First-principles data

* Ca5TaN4F2 in Amm2: r2SCAN shifted to the HSE06 gap computed onset above band gap 0.19 eV, onset of direct absorption at 10 per μm 1.57 eV, direct absorption at 589 nm 4.3 per μm, efficiency of an ideal solar cell 0.5 μm thick by direct absorption 25.8 %
* CrPd14Ge in P4/mmm: r2SCAN with spin–orbit coupling orbital moments (spins along c, Cr) 0.028 μB, orbital moments (spins along a, Cr) 0.033 μB